DFT results

| Crystal | Space group | Theory | Remark | Maximum zone-center phonon frequency (no LO-TO splitting) [cm⁻¹] |
|---|---|---|---|---|
| ordered Cd0.5Hg0.5Se0.5Te0.5 | P3m1 | Stillinger-Weber (force field) | without LO-TO splitting | 223 |